Simulation summary

| Crystal | System | Functional | Length of the new Hf-C bond in the product [Å] |
|---|---|---|---|
| diamond(111), with one H on each top C atom | reaction C-H* + Hf(NMe2)4 → C-Hf(NMe2)3* + HNMe2 (ligand exchange on a hydrogen-ended surface), 0.88 nm² surface cell | r2SCAN+rVV10 | 2.42 |